DFT results

- non-crystalline Al₂O₃ on (001)-oriented SnO, O atom (bonded to 1 H at 0.98 Å and 2 Al at 1.78 to 1.94 Å; bonded to the added H; 1.1 Å into the amorphous Al2O3 from the interface) at a regular Sn-Al bond with added H (charge +1; 0.3 Å into the SnO from the interface) in a stack: r2SCAN ΔSCF on HSE06+D3(BJ) geometries (remark: atoms' shifts narrowly missed their lab check; one small model of the interface; the passivant doesn't stay bonded at the defect; the named bond stays whole, and another breaks) O 1s core-level shift (CLS) referenced to the same atom in the defect-free cell 1.82 eV
- Ga₂O₃ in the amorphous state, O atom (neighbours Ga at 1.90 Å (which has 5 O), Ga at 1.90 Å (5 O), Ga at 1.95 Å (6 O)), quenched structure 8, no defects: LAK ΔSCF on r2SCAN geometries (remark: not checked against measurements; a learned potential made the glass) O 1s core-level shift (CLS) from the mean O binding energy in the pristine film -0.56 eV
- hexagonal lanthanum sesquioxide, Y–F defect pair (Y(La)–F(O)), charge +1, on the O site with 6 La at 2.73 Å, atom: O with 1 Y at 2.20 Å and 3 La at 2.37 to 2.45 Å, 2.2 Å from the defect: r2SCAN ΔSCF (remark: such values missed their lab check) O 1s binding energy shift with respect to the corresponding site in the pristine bulk 0.20 eV, O 1s binding energy minus its site-averaged value in the defect-free lattice 0.33 eV, initial-state contribution to the O 1s core-level shift relative to the same site in the perfect crystal 0.11 eV, final-state contribution to the O 1s core-level shift relative to the same site in the perfect crystal 0.09 eV
- SiO2 on the polar faces of GaN, O atom (bonded to 1 Si at 1.66 Å and 2 Ga at 1.93 to 2.02 Å; 2.9 Å from the defect's centre; 0.6 Å into the amorphous SiO2 from the interface at the Ga face (0001) of GaN) at an N vacancy with added F (charge +2; 1.4 Å into the GaN from the interface at the Ga face (0001) of GaN) in a stack: PBEsol ΔSCF on HSE06 geometries (remark: atoms' shifts narrowly missed their lab check; one small model of the interface) O 1s binding energy shift relative to the average inside the defect-free amorphous SiO₂ 0.58 eV, initial-state contribution to the O 1s core-level shift relative to the mean line position inside defect-free amorphous SiO₂ 1.94 eV, screening contribution to the O 1s binding-energy shift with respect to the average inside the a-SiO₂ without the defect -1.36 eV
- amorphous InGaO_x (In/Ga = 2/1), O atom (of a hydroxyl; neighbours In at 2.09 Å (which has 4 O), In at 2.35 Å (7 O), In at 2.53 Å (6 O); H at 0.974 Å; 0.97 Å from the defect) at interstitial H (charge -1; as a hydroxyl; nearest metals Ga at 2.3 Å, In at 2.4 Å, In at 2.5 Å, In at 2.7 Å and In at 2.8 Å): HSE06 ΔSCF on r2SCAN geometries (remark: a learned potential made the glass; it may ionize in a larger cell; metals trap two of the electrons, and in HSE06 such forms are almost never as stable as charge +1; without the cell's charged background, about 0.2 eV higher per unit of positive charge) O 1s core-level shift (CLS) from the mean O binding energy in the pristine film 0.82 eV
- 1L MoS₂ covered by amorphous HfO₂, O atom (bonded to 1 H at 0.97 Å and 2 Hf at 2.10 to 2.17 Å; bonded to the added H; 1.1 Å into the amorphous HfO2 from the interface) at Cl on S's site with added H (charge +1; spin moment 1 μB; 0.6 Å into the monolayer MoS2 from the interface) in a stack: HSE06 ΔSCF on HSE06+D3(BJ) geometries (remark: atoms' shifts narrowly missed their lab check; one small model of the interface; the mean of any spin-split line) O 1s binding energy shift relative to the average inside the defect-free amorphous HfO₂ 1.64 eV
- α-cristobalite SiO2(101) with 4.9 single silanols per nm², O atom (in C6H18N3O3Zr; bonded to 2 O; accepting an H bond from O) of the adsorbed product of the step O-Zr(NMe2)3* + O3 → O-Zr(NMe2)2(NMeCH2-OOOH)* (earlier: Zr(NMe2)4 binds at O-H and loses NMe2 as HNMe2), coverage 0.61 per nm²: PBEsol ΔSCF on r2SCAN+rVV10 geometries (remark: not checked against measurements; the product may have lower forms; less sure, as electrons probably drifted into a level that the hole pulls down) core-level shift of O 1s with respect to the O bonded to 2 O in gaseous O₃ -6.54 eV
- (110) silicon with HfO₂ over an interlayer of SiO₂, O atom (bonded to 1 H at 0.98 Å and 2 Si at 1.73 to 1.86 Å; bonded to the added H; 0.8 Å into the amorphous SiO2 from the Si/SiO2 interface at the channel's lower face) at interstitial H (charge +1; 1.5 Å into the amorphous SiO2 from the Si/SiO2 interface at the channel's lower face) in a stack: PBEsol ΔSCF on HSE06 geometries (remark: atoms' shifts narrowly missed their lab check; one small model of the interface) ΔBE of O 1s (reference: mean line inside the a-SiO₂ on top of the channel, defect absent) 2.14 eV, O 1s initial-state shift relative to the mean line in the amorphous SiO₂ atop the channel, without the defect 2.65 eV, final-state (screening) part of the O 1s shift relative to the mean line inside the amorphous SiO₂ on the channel's upper face without the defect -0.51 eV
- W(110)/m-HfO₂(010)/W(110) MIM stack, O atom (bonded to 3 Hf at 2.07 to 2.16 Å; 4.0 Å from the defect's centre; 4.4 Å into the monoclinic HfO2(010) from the electrode's outer plane) at C on O's site (1.4 Å outside the electrode's outer plane) in a stack: PBEsol ΔSCF on r2SCAN geometries (remark: atoms' shifts narrowly missed their lab check; one small model of the interface; atoms move off their sites; the shift's zero is unsure by a few tenths of an eV) O 1s binding energy shift referenced to the average in defect-free monoclinic HfO₂(010) at 3–5.5 Å from the metal -0.12 eV, O 1s binding-energy shift excluding final-state screening, referenced to the average 3 to 5.5 Å from the metal in monoclinic HfO₂(010) without the defect -0.12 eV, final-state relaxation contribution to the O 1s binding energy shift relative to the average for atoms 3 to 5.5 Å from the metal in pristine monoclinic HfO₂(010) 0.00 eV
- In₂O₃ in the amorphous state, O atom (neighbours In at 2.11 Å (which has 5 O), In at 2.14 Å (5 O), In at 2.33 Å (6 O), In at 2.39 Å (6 O); 2.53 Å from the defect) at an O vacancy (charge +2; the missing O was bonded to 3 In; nearest metals In at 2.3 Å, In at 2.3 Å, In at 2.6 Å, In at 3.0 Å and In at 3.5 Å): LAK ΔSCF on r2SCAN geometries (remark: not checked against measurements; a learned potential made the glass; includes a lasting rearrangement of the glass; without the cell's charged background, about 0.2 eV higher per unit of positive charge) O 1s core-level shift (CLS) from the mean O binding energy in the pristine film 0.21 eV
- bare Cu2O(111), O atom (in C5HF6O2; bonded to C, and to Cu of the surface; one of 2 alike) of reacted hexafluoroacetylacetone (enol) (split into C5HF6O2 (on Cu) and H (on O)), coverage 0.81 per nm²: r2SCAN ΔSCF on r2SCAN+rVV10 geometries (remark: not checked against measurements; another termination may be more stable; the surface is metastable, as it has a lower form; includes a rearrangement of the slab; other products may be lower; less sure, as electrons probably drifted into a level that the hole pulls down) ΔEB(O 1s) vs. O bonded to C in gas-phase Hhfac -1.55 eV, O 1s CLS, final-state (screening) term, relative to O bonded to C in gaseous Hhfac -2.08 eV
- (001) silicon with Hf₀.₅Zr₀.₅O₂ over an interlayer of SiO₂, O atom (bonded to 1 Si at 1.61 Å and 1 Zr at 1.97 Å with an angle of 125°; 5.1 Å from the defect's centre; 2.2 Å into the amorphous SiO2 from the SiO2/Hf0.5Zr0.5O2 interface nearest the channel's lower face) at interstitial H (charge -1; 1.8 Å into the amorphous SiO2 from the SiO2/Hf0.5Zr0.5O2 interface nearest the channel's lower face) in a stack: r2SCAN ΔSCF on HSE06 geometries (remark: atoms' shifts narrowly missed their lab check; one small model of the interface) ΔBE of O 1s (reference: mean line inside the a-SiO₂ on top of the channel, defect absent) -1.84 eV
- amorphous In-Ga-Zn oxide (In:Ga:Zn = 1:1:2), O atom (of a hydroxyl; neighbours Zn at 1.98 Å (which has 4 O), In at 2.24 Å (6 O), In at 2.39 Å (6 O); H at 0.968 Å; 0.97 Å from the defect) at interstitial H (charge -1; as a hydroxyl; nearest metals Zn at 2.4 Å, In at 2.6 Å, In at 2.7 Å, Ga at 2.9 Å and Zn at 2.9 Å): HSE06 ΔSCF on r2SCAN geometries (remark: a learned potential made the glass; it may ionize in a larger cell; metals trap two of the electrons, and in HSE06 such forms are almost never as stable as charge +1; includes a lasting rearrangement of the glass; without the cell's charged background, about 0.2 eV higher per unit of positive charge) O 1s core-level shift (CLS) from the mean O binding energy in the pristine film 1.53 eV
- amorphous Al₂O₃/amorphous InGa₃Zn₂O₈ heterostructure, O atom (bonded to 1 H at 0.99 Å, 1 Al at 1.79 Å and 1 Ga at 2.04 Å; bonded to the added H; 0.8 Å into the amorphous InGa3Zn2O8 from the interface) at interstitial H (charge +1; 1.6 Å into the amorphous InGa3Zn2O8 from the interface) in a stack: PBEsol ΔSCF on HSE06 geometries (remark: atoms' shifts narrowly missed their lab check; one small model of the interface) O 1s core-level shift (CLS) referenced to the same atom in the defect-free cell 1.75 eV, contribution of initial-state effects to the oxygen 1s XPS shift compared with the same atom without the defect 1.08 eV, final-state component of the O 1s CLS vs. the same atom in the defect-free cell 0.67 eV
- pristine monoclinic HfO₂(1̄11), O atom (in C9H21O3Ti; bonded to C and Ti, and to Hf of the surface; one of 2 alike) of the adsorbed product of the step Ti(OiPr)4 → Ti(OiPr)3* + OiPr*, θ = 0.76 nm⁻²: PBEsol ΔSCF on r2SCAN+rVV10 geometries (remark: not checked against measurements; the product may have lower forms) O 1s binding energy shift referenced to the O bonded to C and Ti in gas-phase TTIP 0.56 eV
- (010)-oriented monoclinic HfO₂ between two (001)-oriented TiN electrodes, O atom (bonded to 3 Hf at 1.97 to 2.78 Å; 3.0 Å from the defect's centre; 4.5 Å into the monoclinic HfO2(010) from the electrode's outer plane) at interstitial O (4.1 Å into the monoclinic HfO2(010) from the electrode's outer plane) in a stack: PBEsol ΔSCF on r2SCAN geometries (remark: atoms' shifts narrowly missed their lab check; one small model of the interface; the stack has a lower, rebuilt form; includes a wider rearrangement of the stack; atoms move off their sites) O 1s core-level shift (CLS) referenced to the same atom in the defect-free cell -0.73 eV, contribution of initial-state effects to the oxygen 1s XPS shift compared with the same atom without the defect -0.82 eV, final-state component of the O 1s CLS vs. the same atom in the defect-free cell 0.09 eV